When the reaction Ru(CH2CHCHCH2)(CO)3(g) + 9/16 chd(g) → Ru(s) + 15/16 C6H6(g) + 13/16 CH2CHCHCH2(g) + 3/2 CO2(g) (chd: 1,3-cyclohexadiene) is calculated with r²SCAN+rVV10//rev-vdW-DF2 (remark: this method missed its lab check, putting depositions too far uphill), the reaction energy without zero-point or thermal corrections is -1.05 eV, the ΔG at 200 °C with each gas at 1 bar is -2.00 eV, the ΔG at 300 °C with each gas at 1 bar is -2.20 eV and the ΔG at 400 °C with each gas at 1 bar is -2.39 eV.

When the reaction Mo(CH2CHCHCH2)3(g) + 3/2 (CH3)2NNH2(g) → Mo(s) + 3/2 CH3NCH2(g) + 21/4 C2H4(g) + 3/2 HCN(g) is calculated with RPBE//rev-vdW-DF2 (remark: this method missed its lab check, putting depositions too far uphill), the reaction energy without zero-point or thermal corrections is 0.76 eV, the ΔG at 200 °C with each gas at 1 bar is -4.53 eV, the ΔG at 300 °C with each gas at 1 bar is -5.52 eV and the ΔG at 400 °C with each gas at 1 bar is -6.51 eV.